{"compound": "diamond cubic Si", "space_group": "Fd-3m", "system": "Au on Si's site next to Sb on Si's site, charge 0, spin 1, about C3v symmetry, nucleus: Si with 4 Si at 2.34 to 2.36 Å, 5.85 Å from the atom with the most spin, mean of 3 alike", "method": "DFT-HSE06", "remark": "the ground state is unsure; the isotropic part lacks core polarization", "²⁹Si isotropic hf coupling (A_xx + A_yy + A_zz)/3 [MHz]": -6.14, "²⁹Si dipolar hyperfine coupling T (A∥ = a_iso + 2T) [MHz]": -1.38}
{"compound": "4H-SiC", "space_group": "P6₃mc, #186", "system": "Ta at the Si position (Ta_Si), 4H polytype, charge -1, spin 1, on the quasi-cubic site of Si, about C3v symmetry, nucleus: Si with 4 C at 1.88 to 1.90 Å, 4.54 Å from the atom with the most spin, mean of 3 alike", "method": "DD-PBE0 on HSE06 geometries", "remark": "the isotropic part lacks core polarization", "²⁹Si isotropic hf coupling (A_xx + A_yy + A_zz)/3 [MHz]": -3.66, "²⁹Si dipolar hyperfine coupling T (A∥ = a_iso + 2T) [MHz]": -0.10}